cubic GaN, doped with 10^16.5 cm⁻³ Mg, grown at 1400 °C with anion share 1 and 10^0 bar of hydrogen, annealed at 800 °C was studied in HSE (33% exact exchange) (remark: hydrogen from H2 or its compound with the anion, whichever gives it the lower chemical potential), where its acceptor level above the valence band maximum equals 0.351 eV.
Mg-doped AlN (10^19 cm⁻³) grown at 700 °C with an anion share of 1 was studied in VASP (PBEsol), where its acceptor level above the valence band maximum equals 0.253 eV.
CuGaSe2:Li ([Li] = 10^19 cm⁻³, growth temperature 700 °C, anion share 1, Cu share 1) was studied in HSE with 33% exact exchange, where its acceptor level above the valence band maximum equals 0.0408 eV.
Li-doped Cu2O (10^18 cm⁻³) grown at 700 °C with an anion share of 1 was studied in VASP (PBEsol with hybrid band edges), where its acceptor level above the valence band maximum equals 0.145 eV and its supersaturation (μ − μ_sat) equals -0.488 eV.